Calculated properties

* B/P co-doped amorphous silica (3 B and 2 P per 14 Si, Si28B6P4O75 supercell), reaction B-O + CH3OH → B-OCH3 + H-O of one molecule with one B-O bond, one site selected for a low-lying product, d(B–O) = 1.35 Å, ∠B–O–Si = 155°, attacked B with 3 O neighbors, leaving O with 1 B and 1 Si: rev-vdW-DF2 on r2SCAN+rVV10 geometries (remark: the same calculation in r2SCAN+rVV10 missed its lab check on reaction energies; the glass is a bond-switching model; other bonds change too) E(product) − E(empty glass) − E(free molecule) -0.77 eV
* wurtzite GaN (P63mc), As on N's site next to a vacancy of N, net spin 0 μB at charge +1 and 1 μB at charge 0, in a metastable form at charge +1: r²SCAN (remark: such values missed their lab check) reorganization energy in charge state +1, from the optimized geometry of charge state 0 0.70 eV, S (q = +1, from the q = 0 geometry) 27, energy of the effective phonon mode at charge +1, 1D configuration coordinate for the +1/0 transition 22 meV, reorganization energy in charge state 0, from the optimized geometry of charge state +1 0.67 eV, S (q = 0, from the q = +1 geometry) 24, energy of the effective phonon mode at charge 0, 1D configuration coordinate for the +1/0 transition 23 meV
* Al2O3-covered Si(001), O atom (bonded to 3 Al at 1.82 to 2.15 Å; 4.8 Å from the defect's centre; 6.5 Å into the amorphous Al2O3 from the interface) at an O vacancy (charge 0; 3.8 Å into the amorphous Al2O3 from the interface) in a stack: HSE06 ΔSCF (remark: atoms' shifts narrowly missed their lab check; one small model of the interface; includes a wider rearrangement of the stack; not converged with the cell's size) O 1s core-level shift with respect to the mean binding energy in the interior of a-Al2O3 without the defect 0.52 eV
* a-Ga2O3, Ga atom (bonded to 4 O; to 5 O without the defect; 2.08 Å from the defect) at an O vacancy (charge +2; the missing O was bonded to 4 Ga; nearest metals Ga at 2.1 Å, Ga at 2.1 Å, Ga at 2.3 Å, Ga at 2.4 Å and Ga at 3.1 Å): r²SCAN (remark: such values missed their lab check; a learned potential made the glass) ⁷¹Ga quadrupole coupling constant (C_Q) -18.6 MHz, ηQ 0.30
* dangling bond on a Ga atom bonded to three As, with F added, near the interface of HfO2 on GaAs(110), 0.9 Å deep in GaAs, from interface 1 at its top (110) face bordering HfO2: HSE (remark: one site in one model; the site was built around H, so may be tight; a lower structure may be missing; the passivant also bonds to other atoms; not checked against measurements) E_bind(F) referenced to F interstitial 6.7 Å deep in GaAs, EF at valence-band maximum of GaAs, positive for binding 2.38 eV, energy to release F into an interstitial site 6.7 Å into GaAs, Fermi level mid-gap in GaAs 2.74 eV, binding energy of F (positive for bound) referenced to the F interstitial 6.7 Å deep in GaAs, EF at the conduction-band minimum of GaAs 2.35 eV
* Ga on Ru's site in amorphous Ru50Zr50, mean over sites: RPBE on r2SCAN geometries (remark: not checked against measurements; a learned potential made the glass; sites were chosen for an easy hop of the host's atom) energy barrier for hopping into an adjacent Ru vacancy 1.04 eV
* zinc blende AlAs, vacancy on the Al sublattice neighboring a H interstitial, charge state -2: r²SCAN Bader charge of one As atom 2.1 Å from the defect center -1.23 e, average Bader charge of 3 As atoms 2.5 Å from the defect center -1.81 e, average Bader charge of 3 Al atoms 3.6 Å from the defect center 1.99 e, average Bader charge of 6 Al atoms 4.0 Å from the defect center 1.97 e, average Bader charge of 3 Al atoms 4.4 Å from the defect center 1.97 e
* reaction CO* → C* + O* on Si-terminated TaSi2(10-12) precovered with 5.9 O per nm², lateral cell area: 1.53 nm²: rev-vdW-DF2 (remark: the barrier may be too high, as the path starts above the reactants' lowest state; the surface itself rearranges) carbon-oxygen distance in the activated complex (bond being broken) 1.85 angstrom, ν‡ (magnitude of the imaginary frequency, fixed slab) 425 cm⁻¹, Bader charge on the adsorbate in the transition state (net) -2.54 e, ΔZPE‡ (forward) -0.05 eV
* hydroxylated (0001) slab of wurtzite ZnO (bridging OH: 5.6 nm⁻²), Zn atom (in HOZn; bonded to O, and to 2 O of the surface) of the adsorbed product of the step O-ZnEt* + OH → O-Zn(OH)* + Et (earlier: ZnEt2 binds at O-H and loses Et as C2H6), at a coverage of 0.92/nm²: r2SCAN ΔSCF on r2SCAN+rVV10 geometries (remark: not checked against measurements; the slab has an unscreened polarization field; the product may have lower forms) Zn 2p3/2 core-level binding-energy shift relative to Zn with 2 C neighbours in gaseous DEZ -3.40 eV, initial-state part of the Zn 2p3/2 shift (relative to Zn bonded to 2 C in gaseous ZnEt2) -2.49 eV, final-state (screening) part of the Zn 2p3/2 shift (relative to Zn bonded to 2 C in gaseous ZnEt2) -0.91 eV
* diamond cubic Si (Fd-3m, no. 227), Sn substitutional neighboring a C interstitial, net spin moment: 1 μB for charge +1, 0 μB for charge 0: r²SCAN (remark: this method missed its lab check) charge-state transition level (+/0) referenced to the VBM 0.13 eV, donor ionization energy (+/0) 0.64 eV
* a-InZnO (In:Zn = 1:2), Zn atom (bonded to 4 O; 3.62 Å from the defect) at an O vacancy holding one H (charge -1; as H on metal; the missing O was bonded to 2 In and 2 Zn; nearest metals Zn at 1.9 Å, In at 1.9 Å, Zn at 2.4 Å, In at 2.6 Å and Zn at 3.0 Å): r²SCAN (remark: not checked against measurements; a learned potential made the glass; it may ionize in a larger cell; metals trap two of the electrons, and in HSE06 such forms are almost never as stable as charge +1; without the cell's charged background, about 0.2 eV higher per unit of positive charge; with the core hole its sign may differ) initial-state ΔBE(Zn 1s) vs. the Zn mean in the defect-free film -0.03 eV, initial-state Zn 1s core-level binding energy shift relative to the same atom in the defect-free structure -0.02 eV
* 4H-SiC (P6_3mc, no. 186), Cl-for-C substitution neighboring a vanadium-for-Si substitution, 4H polytype, charge +3, spin 1/2, on the quasi-cubic site of C and the quasi-cubic site of Si, about Cs symmetry, nucleus: Si with 4 C at 1.85 to 1.94 Å and 1 V at 2.62 Å, 2.62 Å from the atom with the most spin, mean of 2 alike: PBEsol on HSE06 geometries net unpaired spin inside the atomic Voronoi polyhedron 0.019 electrons
* monoclinic (P21/c) ZrO2 with Ba on 6.25% of the cation sites and compensating vacancies on 3.12% of the O sites, clamped to the polar phase's (001) plane at 0% biaxial strain, in its own lowest orientation, one quasi-random Zr30Ba2O62 cell: r2SCAN+rVV10 (remark: not checked against measurements) total energy difference with respect to the Pca2_1 ferroelectric film -9.0 meV per formula unit
* amorphous Ta45Al30N25 (a-Ta45Al30N25), generated by the melt-quench method, ionic motion neglected: r2SCAN + Kubo-Greenwood on PBEsol geometries (remark: this method missed its lab check on glasses; a learned potential made the glass) ρ_res 234 μΩ cm
* reaction Ir(MeCp)(cod)* → Ir(cyclo[C(CH2)CHCHCHCH])(cod)* + H* on Ir(211) precovered with 7.7 O per nm², 1.82 nm² cell, cod: 1,5-cyclooctadiene: r2SCAN+rVV10//rev-vdW-DF2 (remark: the same calculation in rev-vdW-DF2 missed its lab check on clean surfaces' barriers; an adsorbed state may be short-lived) energy barrier for the surface reaction from the adsorbed initial state 0.65 eV
* Rh-on-Rh(100) thermal ALD, MeCpRh(CHD) pulse then O2 pulse, doses: 10 Pa for 2 s then 100 Pa for 10 s, with 5 s purges, chd: 1,3-cyclohexadiene: a mean-field microkinetic model on rev-vdW-DF2 (worse than guessing on published processes) (remark: this model missed its lab check; the model has no sink for the precursor's carbon, so any that stays limits growth; saturation is unsure, as dense layers rebuild the surface; the precursor may go on decomposing, so the real window may end far lower; the film may be impure) lower limit of the ALD temperature window (scanned from 50 to 400 °C) 200 °C
* amorphous Ga-Zn oxide (Ga:Zn = 1:1), O atom (neighbours Ga at 1.89 Å (which has 4 O), Ga at 1.90 Å (4 O), Ga at 1.99 Å (4 O), Zn at 2.48 Å (4 O); 2.62 Å from the defect) at an O vacancy (charge +2; the missing O was bonded to 1 Ga and 3 Zn; nearest metals Ga at 2.2 Å, Zn at 2.7 Å, Zn at 2.8 Å, Zn at 2.8 Å and Zn at 3.1 Å): LAK with a full core hole on r2SCAN geometries (remark: such values missed their lab check; a learned potential made the glass; includes a lasting rearrangement of the glass) shift in the O K-edge absorption threshold with respect to the same atom without the defect 0.32 eV, centre-of-gravity shift of the O K-edge absorption spectrum with respect to the same atom in the defect-free cell -0.20 eV
* a-InGaO (In:Ga = 1:5), mean spectrum of 8 random O atoms, undefected host, quenched structure no. 5, broadening width 1 eV, energies corrected to reproduce the experimental peak in ZnO: r2SCAN with a full core hole (remark: not checked against measurements; a learned potential made the glass) O K-edge absorption cross section at the 1st of 2 peaks 1.15 Mb, X-ray absorption cross-section σ at the 2nd of 2 O K-edge peaks 0.86 Mb
* Sc_Se in free-standing monolayer 2H-WSe2: rev-vdW-DF2 (remark: a lower bound, as the guest's own compounds aren't counted; not checked against measurements) uncharged-defect formation energy (W-rich, μ_Sc from bulk hcp Sc) 1.38 eV, uncharged-defect formation energy (Se-rich, μ_Sc from bulk hcp Sc) 2.12 eV
* amorphous indium gallium zinc oxide with an atomic ratio of In:Ga:Zn = 3:1:1, Zn atom (neighbours O at 1.94, 1.98 and 2.08 Å; H at 1.61 Å; nearest metal Ga at 2.87 Å; 1.61 Å from the defect) at an O vacancy with one H 2.7 Å away (charge -1; as H on metal; the missing O was bonded to 2 In and 1 Ga; the metals nearest to the vacant site are In at 1.5 Å, Ga at 1.7 Å, In at 2.9 Å, Zn at 3.2 Å and In at 3.3 Å): r²SCAN (remark: not checked against measurements; a learned potential made the glass; metals trap two of the electrons, and in HSE06 such forms are almost never as stable as charge +1; includes a lasting rearrangement of the glass; without the cell's charged background, about 0.2 eV higher per unit of positive charge; with the core hole its sign may differ) initial-state ΔBE(Zn 1s) vs. the Zn mean in the defect-free film 0.25 eV, initial-state Zn 1s core-level binding energy shift relative to the same atom in the defect-free structure -0.07 eV
* a-SiO2 surface with 4.1 Si-CH3 moieties per nm², one impact of a neutral 25 eV H atom, normal incidence, aimed 0.1 Å from the highest Si atom, on a line passing 1.28 Å from H 1.7 Å above the top and 1.40 Å from C 0.8 Å above the top, slab at 0 K: r2SCAN molecular dynamics (remark: not checked against measurements; the pseudopotentials make the closest collision's repulsion too low; one trajectory, not a mean; a learned potential made the glass) KE of reflected H 22.07 eV, H energy retention on reflection 88.3 %, off-normal exit angle of the reflected H projectile 24 degrees, H scattering angle on reflection (0 = undeflected) 156 degrees
* Ge-I, In–vacancy pair, net spin moment: 1 μB for charge -2, 0 μB for charge -3: HSE06 + one-dimensional multiphonon theory (remark: it has rearranged away from the named sites; depends on the cell's size; other routes probably dominate; such values missed their lab check badly, and real capture can be far faster) direct nonradiative multiphonon electron capture cross section at T = 300 K, initial charge state -2 1.8e-22 cm², direct nonradiative multiphonon electron capture cross section at T = 150 K, initial charge state -2 3.7e-24 cm², direct nonradiative multiphonon electron capture cross section at T = 450 K, initial charge state -2 1.6e-21 cm², direct multiphonon electron capture coefficient at 300 K for the defect in charge state -2 4.7e-15 cm³/s, local Arrhenius activation energy of the electron-capture cross-section σn at about 300 K, trap charge -2 before capture 0.15 eV
* Mo(N(CH3)2)4(NH3)* → Mo(N(CH3)2)4* + NH3* on Mo/N-terminated β-Mo2N(001): harmonic transition-state theory on RPBE//rev-vdW-DF2 (remark: the barrier may be far too high, as the path may not begin at the reactant's lowest pose; no saddle, as the path falls straight to the products; further bonds break past the saddle) log10(kf/s⁻¹) at 200 °C 8.6, log10(kf/s⁻¹) at 300 °C 9.4, log10(kf/s⁻¹) at 400 °C 10.0
* elementary step SiH3CH3* → SiH2CH3* + H* over Co/Si-terminated CoSi(100) with 20.5 Co adatoms per nm², lateral cell area: 1.17 nm²: rev-vdW-DF2 (remark: this method missed its lab check on clean surfaces' barriers; an adsorbed state may be short-lived; only an estimate, as no saddle converged) reverse Ea relative to isolated adsorbed products 0.72 eV